DFT results

[r2SCAN+rVV10] Co3Mn3Zr3SiGe2 (space group Imm2) (remark: doubtful: it includes the strain energy of another functional's geometry): energy of mixing from ZrMnCoGe and ZrMnCoSi in the F-43m structure = -0.345 meV/atom